Simulation summary

Sigma-3 (445̄)/(2̄2̄7)[11̄0] asymmetric tilt grain boundary in face-centered cubic Cu
functional: RPBE
remark: the same calculation in r2SCAN missed its lab check
excess energy of the grain boundary per unit area: 0.553 J/m²

non-polar orthorhombic HfO₂ (space group Pbcn) co-doped with 6.25 cat.% Al and 6.25 cat.% Ta, fully relaxed Hf₂₈Al₂Ta₂O₆₄ supercell, one special quasi-random structure
functional: r2SCAN
remark: not checked against measurements
total energy relative to the ferroelectric orthorhombic phase (Pca21): -15.7 meV per formula unit

a-In-Ga-O (cation ratio In:Ga = 1:2), O atom (bonded to 1 In and 2 Ga; 3.67 Å from the defect) at interstitial H (charge -1; as a hydroxyl; nearest metals Ga at 2.5 Å, In at 2.6 Å, Ga at 2.7 Å, In at 2.7 Å and In at 3.5 Å)
functional: r2SCAN
remark: not checked against measurements; a learned potential made the glass; metals trap two of the electrons, and in HSE06 such forms are almost never as stable as charge +1; includes a lasting rearrangement of the glass; without the cell's charged background, about 0.2 eV higher per unit of positive charge; with the core hole its sign may differ
O 1s BE shift (initial state only) vs. mean O BE of the defect-free film: 0.19 eV
defect-induced initial-state shift in the O 1s binding energy of the same atom: 0.20 eV

interstitial O in a stack of amorphous SiO₂ between Ru(0001) electrodes with 1.1 more O per nm², interface 1, 1.2 Å from the electrode's surface plane, 10.5×10¹³ /cm²
functional: r2SCAN
remark: one site in one model; only metastable here; only its sign was checked against measurements
ΔSBH for electrons (positive = increase in effective work function): 0.04 eV

Sc-substituted AlN in the layered hexagonal phase, kept flat, with Sc at 4.17% cation-site occupancy, fully relaxed Al₄₆Sc₂N₄₈ supercell, one special quasi-random structure
functional: r2SCAN+rVV10
ECN of Al: 4.7
average bond length of Al: 1.949 Å
ECN of Sc: 4.9
average bond length of Sc: 2.078 Å
ECN of N: 4.7
average bond length of N: 1.953 Å

amorphous HfO2 with 6.7 OH per nm², reaction O-H* + HfCp(NMe2)3 → O-Hf(C5H5)(NMe2)2* + HNMe2 (HfCp(NMe2)3 = (cyclopentadienyl)tris(dimethylamido)hafnium) at a full inhibitor layer of benzenethiol (bound by PhSH + OH* → C6H5S* + H2O; 4.2 per nm²), 1.19 nm² cell
functional: HSE06-D3(BJ)//r2SCAN+rVV10
remark: not checked against measurements; a surface atom is drawn up, over an unknown barrier; one patch of a glass that a learned potential made; the separated products may be too high
overall reaction energy, separated reactants to separated products: 0.48 eV

the aqueous cleavage of the Sn-O bond of Sn(CH3)(OH)2-OSn(OH)2CH3 (a cluster model of a tin-oxo resist) by acetic acid, 3 further explicit waters, etchant at 1 mol/L, a path on which the metal first binds the new group
functional: r2SCAN-D4/SMD//B3LYP-D4
remark: this method missed its lab check; rough, as its top isn't a saddle; the metal has fewer neighbors than in many solids, so may react far more easily than its film; the metal may hold too few waters; ωB97M-V's barriers on metals are below measured ones; forms with a further bridge, which can be much lower, were left out
activation free energy at 25 °C (largest rise from the reactants or any earlier minimum): 23.5 kJ/mol
log10 of the pseudo-first-order Eyring rate constant per bond in s⁻¹ at 25 °C and 1 mol/L etchant: 8.7

α-gallia in R3̄c, no. 167, substitutional Pd on the Ga site (PdGa), chemical potentials referenced to the elemental phases
functional: r2SCAN with HSE06 band edges
remark: not checked against measurements
formation energy (EF = Eg/2): 4.29 eV
thermodynamically stable charge state at EF = E_VBM + Eg/2: 1 e

a-In-Zn-O (cation ratio In:Zn = 1:3), In atom (neighbours O at 2.04, 2.11, 2.13, 2.14 and 2.44 Å; nearest metal Zn at 3.06 Å; 2.52 Å from the defect) at an O vacancy (charge +1; the missing O was bonded to 2 In and 2 Zn; nearest metals In at 2.0 Å, Zn at 2.4 Å, In at 2.5 Å, Zn at 2.7 Å and Zn at 2.8 Å)
functional: r2SCAN
remark: a learned potential made the glass; it may ionize in a larger cell; this form is never the stable one in HSE06
s-like net spin within the atom's PAW radius: 0.006 electrons
p component of the local spin magnetization in the PAW sphere: 0.002 electrons
d spin density integrated over the atom's PAW sphere: 0.002 electrons

gaseous AlCl3(C2H4)
functional: PBE0-D3(BJ)
r(Al-Cl) between the central atom and the ligand: 2.100 Å
r(Al-C) between the central atom and the ligand: 2.508 Å
IAO charge on the central Al: 0.99 e
QTAIM atomic charge q(Al) at the central atom: 2.41 e

the gas-phase reaction [Nb(OH)5]2 → 2 Nb(OH)5
functional: CCSD(T)//PBE0-D3(BJ)
remark: not checked against measurements
298 K dissociation enthalpy: 154.0 kJ/mol

diamond cubic silicon in Fd3̄m, no. 227, Ge at an interstitial site (Geᵢ), spin magnetic moments of 0 and 1 μB in charge states 0 and -1, respectively
functional: HSE06
remark: one charge would lose its carrier to a band
configuration coordinate displacement ΔQ for the 0/-1 transition: 1.07 amu^½ Å
largest atomic displacement between the 0 and -1 charge states: 0.07 Å

c-boron nitride, substitutional O on the N site (ON), q = +1, defect density 1×10²⁰ cm⁻³, RTA at 300 K, without phonon-carrier scattering
functional: PBEsol (partly with r2SCAN force constants) + T-matrix and Boltzmann transport
remark: the same calculation in r2SCAN missed its lab check on dopants that give free carriers; the defect's scattering is probably a little low
ν at 50% cumulative κL: 9.2 THz
phonon MFP Λ at κ_cum/κL = 50%: 370 nm

molybdenum in Im3̄m, no. 229, F–vacancy complex, vacancies in thermal equilibrium, HF and H₂ partial pressures of 1 bar each, neglecting compound formation
functional: r2SCAN
remark: not checked against measurements
common logarithm of the equilibrium F-to-host atom ratio in solid solution at 100 °C: -54.9
common logarithm of the equilibrium F-to-host atom ratio in solid solution at 400 °C: -32.0
common logarithm of the equilibrium F-to-host atom ratio in solid solution at 800 °C: -21.2

(101̄0) surface of fluorinated wurtzite-type ZnO, 11.9 F atoms/nm², reaction Zn(SCH3)2* → Zn vacancy + Zn(SCH3)2(g) at a top Zn atom (originally bonded to 4 F and 1 O), 1.34 nm² surface cell
functional: r2SCAN+rVV10
remark: not checked against measurements; the surface is metastable, as it has a lower form
etch product desorption energy: 3.22 eV

gaseous SbMe2(NCO), name: (isocyanato)dimethylantimony
functional: ωB97X-D3(BJ)
distance from the antimony centre to a ligand carbon atom: 2.132 Å
Sb–N interatomic distance: 2.043 Å
angle between two Sb–C bonds: 94 degrees
C–Sb–N angle: 94 degrees